Simulation summary

Formula & Symmetry & Method & Result \\
\hline
Nb6P2N & C2/m & r2SCAN & Fermi-level density of states 0.46 per eV per atom \\
ZnNi₂Mg₃ & No. 227 & r2SCAN & Ni quadrupolar coupling constant CQ (absolute value) 4.67 MHz; highest zero-field quadrupole resonance frequency of the Ni nuclei 2.33 MHz; principal EFG component Vzz at the Zn site -4.77 ×10²¹ V/m²; asymmetry parameter η of the Zn EFG tensor 0.00; Zn quadrupolar coupling constant CQ (absolute value) 14.1 MHz; highest zero-field quadrupole resonance frequency of the Zn nuclei 4.22 MHz \\
Y3Au2Zn2Si4 & Immm & r2SCAN & Fermi-level DOS including spin-orbit effects 0.32 per eV per atom \\
Rb2Si3B2O10 & Fdd2 & r2SCAN & valence-band separation Ev1 − Ev2 0.00 eV \\
HgZnTe2 & P-4m2 & r2SCAN+rVV10 & B/G 2.67; longitudinal sound velocity vL 3.21 km/s; transverse acoustic velocity 1.61 km/s; vm 1.80 km/s; θ_Debye 170 K; κph,min 0.36 W m⁻¹ K⁻¹ \\
SrLaInO4 & Pca21 & r2SCAN & principal EFG component Vzz at the Sr site 6.14 ×10²¹ V/m²; asymmetry parameter η of the Sr EFG tensor 0.82; Sr quadrupolar coupling constant CQ (absolute value) 45.3 MHz; highest zero-field quadrupole resonance frequency of the Sr nuclei 7.12 MHz; principal EFG component Vzz at the La site 14.3 ×10²¹ V/m²; asymmetry parameter η of the La EFG tensor 0.72 \\
LaMgCu2 & Pmmn & r2SCAN & absorption cross section per unit volume of a small sphere in water from 400 to 700 nm 25 μm²/μm³; absorption cross section per unit volume of a small sphere in water from 700 to 1350 nm 5.7 μm²/μm³ \\
anticotunnite dilithium sulfide & - & r2SCAN+SOC & VB spin splitting 0.00 meV; spin-splitting coefficient αVB 0.00 eV Å; spin splitting ΔCB 0.00 meV; spin-splitting parameter α of the conduction band 0.00 eV Å \\